First-principles data

compound & space group & case & theory & remark & result \\
\hline
FeTlBr$_{4}$ & Pnna & (001)-oriented surface, 10.1 Å film & PBEsol & not the ground state & largest single-site spin moment (m$_{max}$) 3.640 Bohr magnetons \\
AgScSrSeTe$_{2}$ & Cmcm & - & PBEsol & - & polycrystalline transverse sound velocity 2.087 km/s; θ$_{D}$ from the mean sound velocity 233.1 K \\